{"compound": "HgI2(001) on a GaTe(20-1) substrate", "method": "r2SCAN+rVV10 with HSE06 band edges", "valence band offset of HgI2 with respect to GaTe [eV]": -1.14, "conduction band offset of HgI2 with respect to GaTe [eV]": -1.02}